Calculated properties

With r2SCAN on HSE06 geometries, we obtain for a substitutional F impurity at the O site complexed with a H interstitial in rock-salt MgO (charge +1, spin 1/2, about C3v symmetry, nucleus: Mg with 6 O at 2.08 to 2.12 Å, 3.59 Å from the atom with the most spin, mean of 6 alike) (remark: this charge is never the stable one) a quadrupole coupling eQVzz/h of ²⁵Mg of 0.64 MHz and a net spin on the atom (in its Voronoi cell) of 0.003 electrons.